Computed values

At the PBEsol+D3(BJ) level, SrSnF$_{6}$ (Fm-3m, cubic) shows an E$_{form}$ of -3.05 eV per atom.

According to TM, NiAgIn$_{2}$ (Imm2, orthorhombic) (remark: doubtful: it includes the strain energy of another functional's geometry) has an E$_{form}$ of -0.05 eV per atom.

According to SOGGA, Pd$_{4}$Pt$_{4}$SiGe$_{3}$ (I4mm, tetragonal) has an E$_{form}$ of -0.55 eV per atom.

According to MACE-MPA-0 (machine-learned potential), ScCoC2 (P4/nmm) has an E$_{form}$ of -0.39 eV per atom.